Calculated properties

Calculations on Ti3Mn2Ag [P4/mmm, no. 123] with revTPSS yield a V/N of 14.2 Å^3/atom.